Computed values

Crystal; Symmetry; Theory; Remark; Enthalpy of formation [eV/atom]
CdNiTiTe4; R3m; PBE+D2; doubtful: it includes the strain energy of another functional's geometry; -0.23
TiPtSi2; Pmn21; DFT-PBEsol; doubtful: it includes the strain energy of another functional's geometry; -0.65